According to PET-MAD-S 1.6 (machine-learned potential), ZrTiIr6 (Fm-3m) (-0.8% uniaxial strain along [001]) has an E(ε) − E(0) of 0.967 meV/atom and a uniaxial stress (+ tensile, − compressive) of -2.490 GPa. According to r2SCAN meta-GGA, PdNi2In (P4/mmm) (+2% biaxial strain in the (001) plane) has a lattice parameter a of 3.921 Å, a c lattice constant of 3.654 Å, a mass per unit volume of 10.01 g/cm3, a mean nearest-neighbour distance of 2.680 Å, a d_min(In–first shell) of 2.680 Å and a largest In–ligand distance in the first coordination shell of 2.773 Å.